Relaxed structures from a DFT study of Sn substituting for Ti at the (113) twin boundary in C54 TiSi2

They can include metastable forms and reference structures, such as a clean host or a free molecule. Learned potentials proposed many of the starting structures, and made any amorphous part.

A bicrystal and its third vector (Si96SnTi47), relaxed in r2SCAN:
144
Lattice="9.5151 0 0.0023 3.6002 7.5218 0.0101 0.0069 0.0348 28.6404" pbc="T T T"
Si 4.851 6.022 0.62
Si 9.608 6.022 0.621
Si 2.336 2.706 0.8
Si 7.092 2.706 0.798
Si 7.174 7.113 0.986
Si 11.929 7.113 0.992
Ti 4.741 3.602 1.324
Ti 9.498 3.602 1.324
Ti 1.098 0.749 1.963
Ti 5.855 0.75 1.96
Si 2.357 4.859 2.134
Si 7.115 4.858 2.131
Si 3.532 1.886 2.764
Si 8.288 1.887 2.762
Si 4.796 5.916 3.017
Si 9.557 5.915 3.017
Si 5.934 3.065 3.51
Si 10.689 3.066 3.511
Ti 7.147 7.046 3.669
Ti 11.905 7.047 3.672
Ti 3.537 4.151 4.311
Ti 8.295 4.155 4.309
Si 1.137 0.71 4.5
Si 5.892 0.712 4.495
Si 5.938 5.312 5.125
Si 10.692 5.314 5.128
Si 3.582 1.801 5.271
Si 8.338 1.808 5.266
Si 3.602 6.42 5.843
Si 8.364 6.421 5.843
Ti 5.942 2.947 6.05
Ti 10.702 2.948 6.05
Ti 2.359 0.042 6.642
Ti 7.115 0.049 6.63
Si 8.304 4.114 6.848
Si 3.538 4.109 6.856
Si 4.714 1.187 7.423
Si 9.475 1.191 7.413
Si 5.98 5.208 7.618
Si 10.745 5.209 7.621
Si 2.408 2.303 8.177
Si 7.171 2.295 8.176
Ti 3.575 6.361 8.389
Ti 8.355 6.358 8.396
Ti 4.762 3.441 8.987
Ti 9.515 3.46 9
Si 5.954 7.5 9.207
Si 10.681 7.517 9.187
Si 2.332 4.607 9.813
Si 7.155 4.602 9.769
Si 4.795 1.055 9.937
Si 9.536 1.098 9.904
Si 4.803 5.704 10.495
Si 9.59 5.718 10.582
Ti 2.392 2.225 10.708
Ti 7.121 2.259 10.724
Ti 11.961 6.827 11.3
Ti 7.149 6.828 11.418
Si 9.596 3.403 11.549
Si 4.671 3.441 11.556
Si 5.984 0.357 12.049
Si 1.144 0.453 12.02
Si 6.933 4.414 12.255
Si 2.446 4.367 12.384
Si 3.758 1.55 12.672
Si 8.457 1.554 12.673
Ti 4.627 5.584 13.018
Ti 1.263 2.518 13.813
Ti 5.989 2.603 13.8
Sn 8.665 5.929 13.827
Si 11.805 6.63 13.782
Si 6.212 7.274 13.978
Si 8.282 1.52 14.935
Si 3.795 1.629 14.985
Si 10.762 4.788 15.129
Si 6.025 4.924 15.059
Si 6.003 0.511 15.509
Si 1.012 0.483 15.567
Ti 3.635 3.97 15.705
Ti 8.392 3.899 15.798
Ti 7.316 6.838 16.329
Ti 11.992 6.772 16.285
Si 1.308 2.694 16.521
Si 6.042 2.774 16.516
Si 4.871 5.685 17.105
Si 9.62 5.676 17.147
Si 8.322 1.64 17.378
Si 3.579 1.651 17.404
Si 2.436 4.538 17.883
Si 7.2 4.555 17.916
Ti 1.244 0.52 18.091
Ti 5.988 0.532 18.085
Ti 4.829 3.432 18.683
Ti 9.59 3.417 18.675
Si 7.258 6.873 18.885
Si 12.012 6.862 18.867
Si 2.445 2.273 19.515
Si 7.206 2.271 19.507
Si 4.793 5.78 19.641
Si 9.558 5.769 19.659
Si 4.778 1.164 20.24
Si 9.526 1.16 20.232
Ti 2.44 4.634 20.43
Ti 7.193 4.633 20.447
Ti 6.021 7.535 21.017
Ti 10.779 7.534 21.017
Si 4.835 3.473 21.235
Si 9.594 3.472 21.232
Si 3.667 6.387 21.803
Si 8.424 6.39 21.808
Si 2.389 2.372 22.008
Si 7.146 2.37 22.007
Si 5.969 5.275 22.564
Si 10.73 5.271 22.559
Ti 4.796 1.217 22.775
Ti 9.553 1.217 22.774
Ti 3.612 4.134 23.379
Ti 8.37 4.133 23.377
Si 2.443 0.062 23.555
Si 7.201 0.057 23.554
Si 6.011 2.969 24.187
Si 10.769 2.967 24.188
Si 3.585 6.502 24.324
Si 8.345 6.5 24.325
Si 3.565 1.866 24.902
Si 8.324 1.863 24.9
Ti 6.014 5.314 25.097
Ti 10.771 5.314 25.097
Ti 1.211 0.764 25.709
Ti 5.97 0.764 25.706
Si 3.627 4.125 25.95
Si 8.387 4.124 25.948
Si 7.167 7.123 26.488
Si 11.922 7.121 26.493
Si 5.861 3.172 26.855
Si 10.619 3.172 26.857
Si 4.653 6.052 27
Si 9.412 6.051 27
Ti 3.609 1.928 27.437
Ti 8.366 1.929 27.436
Si 1.196 0.977 28.142
Si 5.954 0.975 28.139
Ti 2.412 4.98 28.141
Ti 7.17 4.98 28.139
